Simulation summary

When HfPd4Sb4Ti2 (space group Ama2, #40) is calculated with HSE06, the calculated band-gap energy is 0.93 eV.

When Cr7Pt (space group I4/mmm, #139) is calculated with SOGGA11 (remark: doubtful), the total magnetic moment per atom is 0.43 Bohr magnetons per atom.